AgCaSn<sub>2</sub>Te<sub>4</sub> (space group P2/m, no. 10); r²SCAN+rVV10; plasma frequency: 2.56 eV; rms Fermi velocity: 5.74 ×10⁵ m/s; resistivity times mean free path: 46.3 ×10⁻¹⁶ Ω m²; lowest plasma frequency: 2.24 eV; highest plasma frequency: 2.81 eV; resistivity times mean free path along best axis: 41.2 ×10⁻¹⁶ Ω m²
Sr2RhPdBi4 (space group Amm2, no. 38); r²SCAN+rVV10; plasma frequency: 3.06 eV; rms Fermi velocity: 5.15 ×10⁵ m/s; resistivity times mean free path: 29.2 ×10⁻¹⁶ Ω m²; lowest plasma frequency: 1.86 eV; highest plasma frequency: 3.81 eV; resistivity times mean free path along best axis: 20.6 ×10⁻¹⁶ Ω m²
Ag5Au12Al2 (space group Immm); DFT (r2SCAN); plasma frequency: 6.29 eV; rms Fermi velocity: 9.81 ×10⁵ m/s; resistivity times mean free path: 12.8 ×10⁻¹⁶ Ω m²; lowest plasma frequency: 5.81 eV; highest plasma frequency: 6.70 eV; resistivity times mean free path along best axis: 11.4 ×10⁻¹⁶ Ω m²
AgNiSn<sub>6</sub> (space group R-3, no. 148); DFT (r2SCAN); plasma frequency: 5.40 eV; rms Fermi velocity: 7.99 ×10⁵ m/s; resistivity times mean free path: 14.6 ×10⁻¹⁶ Ω m²; lowest plasma frequency: 5.12 eV; highest plasma frequency: 5.92 eV; resistivity times mean free path along best axis: 12.1 ×10⁻¹⁶ Ω m²
As<sub>3</sub>P<sub>2</sub>Sc<sub>6</sub>Se (space group C2/m, no. 12); DFT (r2SCAN); plasma frequency: 3.34 eV; rms Fermi velocity: 6.92 ×10⁵ m/s; resistivity times mean free path: 31.3 ×10⁻¹⁶ Ω m²; lowest plasma frequency: 2.96 eV; highest plasma frequency: 3.60 eV; resistivity times mean free path along best axis: 27.6 ×10⁻¹⁶ Ω m²
Ag<sub>5</sub>FS<sub>2</sub> (space group Cm, no. 8); DFT (r2SCAN); plasma frequency: 0.74 eV; rms Fermi velocity: 2.25 ×10⁵ m/s; resistivity times mean free path: 226 ×10⁻¹⁶ Ω m²; lowest plasma frequency: 0.68 eV; highest plasma frequency: 0.81 eV; resistivity times mean free path along best axis: 199 ×10⁻¹⁶ Ω m²
CrHO<sub>5</sub>P (space group P-1, no. 2); r²SCAN+U; plasma frequency: 0.25 eV; rms Fermi velocity: 0.86 ×10⁵ m/s; resistivity times mean free path: 743 ×10⁻¹⁶ Ω m²; lowest plasma frequency: 0.16 eV; highest plasma frequency: 0.34 eV; resistivity times mean free path along best axis: 447 ×10⁻¹⁶ Ω m²
Ga<sub>8</sub>Y<sub>3</sub> (space group C2/m, no. 12); DFT (r2SCAN); plasma frequency: 3.49 eV; rms Fermi velocity: 6.33 ×10⁵ m/s; resistivity times mean free path: 27.3 ×10⁻¹⁶ Ω m²; lowest plasma frequency: 2.96 eV; highest plasma frequency: 3.81 eV; resistivity times mean free path along best axis: 23.7 ×10⁻¹⁶ Ω m²
Mn<sub>2</sub>NPd (space group R-3m, no. 166); DFT (r2SCAN); plasma frequency: 2.60 eV; rms Fermi velocity: 3.46 ×10⁵ m/s; resistivity times mean free path: 28.1 ×10⁻¹⁶ Ω m²; lowest plasma frequency: 2.16 eV; highest plasma frequency: 2.80 eV; resistivity times mean free path along best axis: 25.5 ×10⁻¹⁶ Ω m²
AuInP2 (space group C2/m); DFT (r2SCAN); plasma frequency: 4.84 eV; rms Fermi velocity: 9.80 ×10⁵ m/s; resistivity times mean free path: 21.4 ×10⁻¹⁶ Ω m²; lowest plasma frequency: 4.37 eV; highest plasma frequency: 5.36 eV; resistivity times mean free path along best axis: 18.2 ×10⁻¹⁶ Ω m²
TaNbCSe2 (space group P3m1); r²SCAN+rVV10; plasma frequency: 3.15 eV; rms Fermi velocity: 6.14 ×10⁵ m/s; resistivity times mean free path: 31.6 ×10⁻¹⁶ Ω m²; lowest plasma frequency: 0.76 eV; highest plasma frequency: 3.82 eV; resistivity times mean free path along best axis: 21.6 ×10⁻¹⁶ Ω m²
IrMnRh<sub>2</sub>S<sub>8</sub> (space group P2/m, no. 10); DFT (r2SCAN); plasma frequency: 2.09 eV; rms Fermi velocity: 2.28 ×10⁵ m/s; resistivity times mean free path: 28.2 ×10⁻¹⁶ Ω m²; lowest plasma frequency: 1.39 eV; highest plasma frequency: 2.43 eV; resistivity times mean free path along best axis: 22.9 ×10⁻¹⁶ Ω m²
InF (space group Pnma); r²SCAN+rVV10; plasma frequency: 1.86 eV; rms Fermi velocity: 5.83 ×10⁵ m/s; resistivity times mean free path: 92.9 ×10⁻¹⁶ Ω m²; lowest plasma frequency: 1.09 eV; highest plasma frequency: 2.23 eV; resistivity times mean free path along best axis: 71.1 ×10⁻¹⁶ Ω m²
HfPt<sub>2</sub>Sn (space group Cmcm, no. 63); DFT (r2SCAN); plasma frequency: 4.23 eV; rms Fermi velocity: 5.59 ×10⁵ m/s; resistivity times mean free path: 16.3 ×10⁻¹⁶ Ω m²; lowest plasma frequency: 3.51 eV; highest plasma frequency: 5.33 eV; resistivity times mean free path along best axis: 10.5 ×10⁻¹⁶ Ω m²
Cu<sub>5</sub>MnPt<sub>2</sub> (space group Pbam, no. 55); DFT (r2SCAN); plasma frequency: 4.98 eV; rms Fermi velocity: 6.79 ×10⁵ m/s; resistivity times mean free path: 14.5 ×10⁻¹⁶ Ω m²; lowest plasma frequency: 4.83 eV; highest plasma frequency: 5.06 eV; resistivity times mean free path along best axis: 12.7 ×10⁻¹⁶ Ω m²
Ge<sub>3</sub>Ir<sub>4</sub>La<sub>2</sub>Y (space group P-4m2, no. 115); DFT (r2SCAN); plasma frequency: 3.19 eV; rms Fermi velocity: 4.10 ×10⁵ m/s; resistivity times mean free path: 20.5 ×10⁻¹⁶ Ω m²; lowest plasma frequency: 3.07 eV; highest plasma frequency: 3.25 eV; resistivity times mean free path along best axis: 18.8 ×10⁻¹⁶ Ω m²
Sc4Sb2AsS (space group P2/m); DFT (r2SCAN); plasma frequency: 3.57 eV; rms Fermi velocity: 6.07 ×10⁵ m/s; resistivity times mean free path: 23.6 ×10⁻¹⁶ Ω m²; lowest plasma frequency: 3.30 eV; highest plasma frequency: 3.73 eV; resistivity times mean free path along best axis: 21.9 ×10⁻¹⁶ Ω m²
TaNi2Pt8 (space group C2/m); DFT (r2SCAN); plasma frequency: 3.03 eV; rms Fermi velocity: 2.37 ×10⁵ m/s; resistivity times mean free path: 14.5 ×10⁻¹⁶ Ω m²; lowest plasma frequency: 2.77 eV; highest plasma frequency: 3.16 eV; resistivity times mean free path along best axis: 12.7 ×10⁻¹⁶ Ω m²
Nb<sub>3</sub>TiZr (space group Cmcm, no. 63); DFT (r2SCAN); plasma frequency: 4.92 eV; rms Fermi velocity: 3.24 ×10⁵ m/s; resistivity times mean free path: 7.17 ×10⁻¹⁶ Ω m²; lowest plasma frequency: 4.09 eV; highest plasma frequency: 5.37 eV; resistivity times mean free path along best axis: 6.00 ×10⁻¹⁶ Ω m²
FePd12Cu3 (space group P4/mmm); DFT (r2SCAN); plasma frequency: 5.28 eV; rms Fermi velocity: 3.90 ×10⁵ m/s; resistivity times mean free path: 9.00 ×10⁻¹⁶ Ω m²; lowest plasma frequency: 4.99 eV; highest plasma frequency: 5.41 eV; resistivity times mean free path along best axis: 8.49 ×10⁻¹⁶ Ω m²
Mg<sub>5</sub>PtZn<sub>4</sub> (space group P4/mmm, no. 123); DFT (r2SCAN); plasma frequency: 6.90 eV; rms Fermi velocity: 10.6 ×10⁵ m/s; resistivity times mean free path: 11.6 ×10⁻¹⁶ Ω m²; lowest plasma frequency: 5.27 eV; highest plasma frequency: 7.59 eV; resistivity times mean free path along best axis: 10.0 ×10⁻¹⁶ Ω m²
PdPt<sub>2</sub>Sr<sub>2</sub> (space group C2/c, no. 15); DFT (r2SCAN); plasma frequency: 2.75 eV; rms Fermi velocity: 4.41 ×10⁵ m/s; resistivity times mean free path: 31.7 ×10⁻¹⁶ Ω m²; lowest plasma frequency: 2.26 eV; highest plasma frequency: 3.45 eV; resistivity times mean free path along best axis: 20.5 ×10⁻¹⁶ Ω m²
Ga<sub>2</sub>Pt<sub>2</sub>RhSnY<sub>3</sub> (space group Amm2, no. 38); DFT (r2SCAN); plasma frequency: 3.70 eV; rms Fermi velocity: 3.92 ×10⁵ m/s; resistivity times mean free path: 16.1 ×10⁻¹⁶ Ω m²; lowest plasma frequency: 3.00 eV; highest plasma frequency: 4.72 eV; resistivity times mean free path along best axis: 9.91 ×10⁻¹⁶ Ω m²
LaMnNi<sub>2</sub> (space group R-3m, no. 166); DFT (r2SCAN); plasma frequency: 3.10 eV; rms Fermi velocity: 3.46 ×10⁵ m/s; resistivity times mean free path: 18.8 ×10⁻¹⁶ Ω m²; lowest plasma frequency: 2.44 eV; highest plasma frequency: 3.38 eV; resistivity times mean free path along best axis: 16.1 ×10⁻¹⁶ Ω m²
FeIr<sub>4</sub>Rh<sub>2</sub>Ru (space group P4/mmm, no. 123); DFT (r2SCAN); plasma frequency: 4.62 eV; rms Fermi velocity: 3.36 ×10⁵ m/s; resistivity times mean free path: 8.67 ×10⁻¹⁶ Ω m²; lowest plasma frequency: 4.13 eV; highest plasma frequency: 4.85 eV; resistivity times mean free path along best axis: 8.08 ×10⁻¹⁶ Ω m²
Nb2V2C3 (space group C2/m); DFT (r2SCAN); plasma frequency: 4.19 eV; rms Fermi velocity: 3.95 ×10⁵ m/s; resistivity times mean free path: 11.8 ×10⁻¹⁶ Ω m²; lowest plasma frequency: 3.62 eV; highest plasma frequency: 4.49 eV; resistivity times mean free path along best axis: 10.6 ×10⁻¹⁶ Ω m²
AsNiP<sub>2</sub>Si (space group Cm, no. 8); DFT (r2SCAN); plasma frequency: 4.15 eV; rms Fermi velocity: 6.21 ×10⁵ m/s; resistivity times mean free path: 18.8 ×10⁻¹⁶ Ω m²; lowest plasma frequency: 3.80 eV; highest plasma frequency: 4.69 eV; resistivity times mean free path along best axis: 14.8 ×10⁻¹⁶ Ω m²
La8MgAl2 (space group Immm); DFT (r2SCAN); plasma frequency: 2.41 eV; rms Fermi velocity: 2.30 ×10⁵ m/s; resistivity times mean free path: 21.4 ×10⁻¹⁶ Ω m²; lowest plasma frequency: 2.31 eV; highest plasma frequency: 2.55 eV; resistivity times mean free path along best axis: 18.9 ×10⁻¹⁶ Ω m²
B<sub>2</sub>Co<sub>2</sub>N<sub>3</sub>Zr<sub>3</sub> (space group I4/mmm, no. 139); DFT (r2SCAN); plasma frequency: 3.74 eV; rms Fermi velocity: 3.65 ×10⁵ m/s; resistivity times mean free path: 14.6 ×10⁻¹⁶ Ω m²; lowest plasma frequency: 2.49 eV; highest plasma frequency: 4.23 eV; resistivity times mean free path along best axis: 11.8 ×10⁻¹⁶ Ω m²
Sr5Mg4In4 (space group I4/m); DFT (r2SCAN); plasma frequency: 2.74 eV; rms Fermi velocity: 3.73 ×10⁵ m/s; resistivity times mean free path: 26.6 ×10⁻¹⁶ Ω m²; lowest plasma frequency: 2.13 eV; highest plasma frequency: 3.67 eV; resistivity times mean free path along best axis: 15.7 ×10⁻¹⁶ Ω m²
Cs<sub>3</sub>F<sub>9</sub>NaPb<sub>2</sub> (space group P-3m1, no. 164); DFT (r2SCAN); plasma frequency: 1.21 eV; rms Fermi velocity: 2.21 ×10⁵ m/s; resistivity times mean free path: 75.7 ×10⁻¹⁶ Ω m²; lowest plasma frequency: 0.30 eV; highest plasma frequency: 1.46 eV; resistivity times mean free path along best axis: 51.6 ×10⁻¹⁶ Ω m²
IrPdTi (space group Cmcm, no. 63); DFT (r2SCAN); plasma frequency: 4.16 eV; rms Fermi velocity: 3.79 ×10⁵ m/s; resistivity times mean free path: 12.0 ×10⁻¹⁶ Ω m²; lowest plasma frequency: 3.99 eV; highest plasma frequency: 4.47 eV; resistivity times mean free path along best axis: 11.3 ×10⁻¹⁶ Ω m²